compound; system; theory; remark; calculated change in Eg with doping (host-like valence edge to host-like conduction edge) [eV]
O-doped GaP (F-43m, 7.7×10²⁰ cm⁻³, 3.12% of P sites substituted); periodic neutral impurities, r2SCAN lattice of the undoped host, spin-orbit coupling neglected; LAK on r²SCAN geometries; not checked against measurements; 0.121
MgZnO2:Ga (space group Pmc2₁) with Ga substituting 12.5% of Mg, [Ga_Mg] = 2.6×10²¹ cm⁻³; ordered alloy, periodically repeated neutral dopants, lattice constants fixed at the undoped r2SCAN values, no SOC; HSE06 on r²SCAN geometries; this method missed its lab check; -0.453
calcium-doped P6₃mc ZnO with 1.39% substitution on the zinc sublattice (5.9×10²⁰ dopant atoms/cm³); periodic neutral impurities, r2SCAN lattice of the undoped host, spin-orbit coupling neglected; LAK on r²SCAN geometries; the same calculation in HSE06 missed its lab check; 0.044
Si3Ge (P-4m2) with B on 1.04% of the Si sites (3.8×10²⁰ cm⁻³); ordered alloy, periodic array of neutral dopants, site beside 4 Si, at the undoped r2SCAN lattice, site symmetry -42m, no spin-orbit coupling; HSE06 on r²SCAN geometries; "this method missed its lab check; another form is close in energy, and other methods may prefer it"; -0.051
BAs (F-43m) with Zn on 1.56% of the B sites (5.7×10²⁰ cm⁻³); periodic array of neutral dopants, at the undoped r2SCAN lattice, no spin-orbit coupling; DFT (r2SCAN); the same calculation in HSE06 missed its lab check; -0.132
Fd-3m diamond doped to a level of 5.5×10²¹/cm³ by replacing 3.12% of its C with Ge; periodic neutral impurities, r2SCAN lattice of the undoped host, spin-orbit coupling neglected; HSE06 on r²SCAN geometries; this method missed its lab check; -0.363
GaAs (F-43m) with Mn on 3.12% of the Ga sites (6.9×10²⁰ cm⁻³); periodic array of neutral dopants, at the undoped r2SCAN lattice, site symmetry -43m, no spin-orbit coupling; TASK on r²SCAN geometries; the same calculation in HSE06 missed its lab check; -0.027
GaSb (F-43m) with Si on 6.25% of the Ga sites (1.1×10²¹ cm⁻³); periodic array of neutral dopants, at the undoped r2SCAN+rVV10 lattice, no spin-orbit coupling; TASK on r²SCAN geometries; the same calculation in HSE06 missed its lab check; -0.080
2H-MoS2 (P63/mmc) with Se on 6.25% of the S sites (2.3×10²¹ cm⁻³); bulk layered crystal, periodic array of neutral dopants, at the undoped r2SCAN+rVV10 lattice, no spin-orbit coupling; r²SCAN on r²SCAN+rVV10 geometries; the same calculation in HSE06 missed its lab check; -0.025
wurtzite CdSe (P63mc) with Al on 1.39% of the Cd sites (2.4×10²⁰ cm⁻³); periodic array of neutral dopants, at the undoped r2SCAN+rVV10 lattice, no spin-orbit coupling; LAK on r²SCAN geometries; the same calculation in HSE06 missed its lab check; -0.007
C-doped InSb (F-43m, 9.0×10²⁰ cm⁻³, 6.25% of Sb sites substituted); neutral dopants in a periodic supercell, lattice constants fixed at the undoped r2SCAN+rVV10 values, without SOC; HSE06 on r²SCAN geometries; "this method missed its lab check; the doped cell's gap is inverted"; -0.370
Be-doped AlAs (F-43m, 3.4×10²⁰ cm⁻³, 1.56% of Al sites substituted); periodic neutral impurities, r2SCAN lattice of the undoped host, spin-orbit coupling neglected; DFT (r2SCAN); the same calculation in HSE06 missed its lab check; -0.019
silicon-doped α-Ga2O3 (R-3c), 3.12% Ga-site substitution, 1.3×10²¹ cm⁻³; periodic neutral impurities, r2SCAN lattice of the undoped host, spin-orbit coupling neglected; TASK on r²SCAN geometries; the same calculation in HSE06 missed its lab check; -0.078
C-doped GaP (F-43m, 3.9×10²⁰ cm⁻³, 1.56% of Ga sites substituted); periodic neutral impurities, r2SCAN lattice of the undoped host, spin-orbit coupling neglected; LAK on r²SCAN geometries; not checked against measurements; -0.045
P-doped γ-InSe (space group R3m), 3.12% P on the Se sublattice, 5.3×10²⁰ cm⁻³; 3D bulk layered phase, charge-neutral ordered dopants, site bonded to 3 In, lower half of its layer along z, undoped r2SCAN+rVV10 cell, 3m dopant site, no spin-orbit; HSE06 on r²SCAN+rVV10 geometries; "this method missed its lab check; another form is close in energy, and other methods may prefer it"; -0.136
GaAs (F-43m) with Ca on 6.25% of the Ga sites (1.4×10²¹ cm⁻³); periodic array of neutral dopants, at the undoped r2SCAN lattice, no spin-orbit coupling; TASK on r²SCAN geometries; the same calculation in HSE06 missed its lab check; 0.047